Calculated properties

At the r2SCAN level, rhombohedral AlBiO₃ shows a hydrostatic pressure coefficient of the energy gap of -12.3 meV/GPa, a calculated volume deformation potential of the band gap a_V of 1.60 eV, a calculated slope of the minimum direct gap vs. ln(V/V_0) of 1.98 eV and a bulk modulus of 130 GPa.